Ca3Ir(CN)3 (P63/m); r²SCAN + SOC; spin-splitting energy ΔE (VB) 0.00 meV; coefficient α of the SOC-induced valence-band spin splitting 0.00 eV Å; spin splitting of the conduction band 0.00 meV; coefficient α of the linear-in-k spin splitting in the conduction band 0.00 eV Å